* Al7P3Sb4 (R3m): PET-MAD-S 1.6+D3(BJ) (machine-learned potential) formation enthalpy -0.35 eV atom⁻¹
* In2GaAs3 (I-4m2): DFT (LDA) (remark: doubtful: it includes the strain energy of another functional's geometry) formation enthalpy -0.22 eV atom⁻¹
* GdNi2In7 (I4/mmm): PBE+U formation enthalpy -0.26 eV atom⁻¹
* GeSb2S2Te2 (Cm): DFT-PBEsol formation enthalpy -0.09 eV atom⁻¹
* PbSe (Pm-3m): DFT (LDA) formation enthalpy -0.32 eV atom⁻¹; vs measured: PbSe (Fm-3m): formation enthalpy = -0.5332 eV/atom (298 K)
* Si5C4Ge (P3m1): DFT (LDA) (remark: doubtful: it includes the strain energy of another functional's geometry) formation enthalpy 0.01 eV atom⁻¹
* YNi2Ge2 (I4/mmm): DFT-PBE formation enthalpy -0.70 eV atom⁻¹
* ordered SnS0.5Se0.5 (R-3m): DFT-r2SCAN formation enthalpy -0.40 eV atom⁻¹
* ordered Al0.6In0.4N (R-3m): DFT-r2SCAN formation enthalpy -0.69 eV atom⁻¹
* α′-Ag3In (Pm-3m): DFT (LDA) (remark: doubtful: it includes the strain energy of another functional's geometry) formation enthalpy 0.00 eV atom⁻¹
* Ca3HfTi2O9 (P-3m1): MACE-MPA-0 (machine-learned potential) formation enthalpy -3.29 eV atom⁻¹
* La2MnCoSi2 (P-4m2): MACE-MPA-0 (machine-learned potential) formation enthalpy -0.61 eV atom⁻¹
* AlIn2GaAs2P2 (Pmm2): DFT (LDA) formation enthalpy -0.32 eV atom⁻¹
* ZnS (P3m1): DFT (LDA) (remark: doubtful: it includes the strain energy of another functional's geometry) formation enthalpy -0.55 eV atom⁻¹; vs measured: ZnS (sphalerite, F-43m): formation enthalpy = -205.98 kJ/mol (298.15 K)
* InVN2Cl2 (Cm): DFT (LDA) formation enthalpy -0.83 eV atom⁻¹
* Ga4PAs2Sb (Pm): PET-MAD-S 1.6 (machine-learned potential) formation enthalpy -0.38 eV atom⁻¹
* TaWMo2C4 (P-6m2): DFT-r2SCAN (remark: doubtful: it includes the strain energy of another functional's geometry) formation enthalpy -0.14 eV atom⁻¹
* InGa4AlSb6 (P3m1): MACE-MPA-0 (machine-learned potential) formation enthalpy -0.15 eV atom⁻¹
* Sn5Ge7 (Cm): DFT-PBEsol formation enthalpy 0.09 eV atom⁻¹
* SbGaS2Te (Imm2): WC (remark: doubtful: it includes the strain energy of another functional's geometry) formation enthalpy -0.16 eV atom⁻¹
* ordered TiSe0.5Te1.5 (P3m1): DFT-PBEsol (remark: doubtful: it includes the strain energy of another functional's geometry) formation enthalpy -0.70 eV atom⁻¹
* LiMgAuSn (F-43m): PW91 formation enthalpy -0.41 eV atom⁻¹
* Sc2YN3 (P-3m1): DFT-PBEsol formation enthalpy -1.95 eV atom⁻¹
* TiGeO4 (Pnc2): DFT-PBEsol formation enthalpy -2.42 eV atom⁻¹
* WMoS2Se2 (P-6m2): DFT (LDA) (remark: doubtful: it includes the strain energy of another functional's geometry) formation enthalpy -0.84 eV atom⁻¹
* CuAu-type In0.5Ga0.5P: PET-OMAD-S (machine-learned potential) formation enthalpy -0.28 eV atom⁻¹
* PbSi2 (P3m1): DFT (LDA) formation enthalpy 0.31 eV atom⁻¹
* WZrTi2Si8 (Amm2): DFT-PBEsol formation enthalpy -0.52 eV atom⁻¹
* ordered Si0.5Ge2.5P4 (Pm): DFT (LDA) formation enthalpy 0.21 eV atom⁻¹
* InGaAlP3 (P3m1): DFT-PBE formation enthalpy -0.40 eV atom⁻¹
* TaSiGe2 (P3m1): WC (remark: doubtful: it includes the strain energy of another functional's geometry) formation enthalpy 0.59 eV atom⁻¹
* Ba2VNiO6 (P4/mmm): DFT-PBEsol (remark: doubtful: it includes the strain energy of another functional's geometry) formation enthalpy -2.23 eV atom⁻¹